DFT results

We ran B3LYP-D4/C-PCM with no outer waters on the [Co(C$_5$H$_8$NO$_2$)(H$_2$O)$_4$]⁺ cation in water (octahedral, quartet, ligand bound by 1 amine N and 1 carboxyl O; ligand, in any protonation state: L-prolinate) and found that its distance from the Co center to the coordinated carboxyl oxygen is 2.053 Å, its cobalt–amine nitrogen bond length is 2.125 Å, its d$_{min}$(Co–OH2) is 2.133 Å and its d$_{max}$(Co–OH2) is 2.172 Å.
When the [Co(C$_2$H$_4$NO$_2$)(H$_2$O)$_4$]⁺ cation in water (octahedral, quartet, ligand bound by 1 amine N and 1 carboxyl O; ligand, in any protonation state: glycinate) is calculated with B3LYP-D4/C-PCM with no outer waters, the distance from the Co center to the coordinated carboxyl oxygen is 2.068 Å, the cobalt–amine nitrogen bond length is 2.127 Å, the d$_{min}$(Co–OH2) is 2.133 Å and the d$_{max}$(Co–OH2) is 2.162 Å.
We ran B3LYP-D4/C-PCM with no outer waters on aqueous [Co(C3H5NO2S)(H2O)3] (octahedral, quartet, ligand bound by 1 amine N, 1 carboxyl O and 1 thiol S; ligand, in any protonation state: L-cysteinate) and found that its distance from the Co center to the coordinated carboxyl oxygen is 2.137 Å, its cobalt–amine nitrogen bond length is 2.155 Å, its bond length from Co to the ligand's thiol S is 2.365 Å, its d$_{min}$(Co–OH2) is 2.197 Å and its d$_{max}$(Co–OH2) is 2.208 Å.